First-principles data

ThMn2Ge2 in I4/mmm, (103) surface by DFT (r2SCAN) -> work function Φ 3.77 eV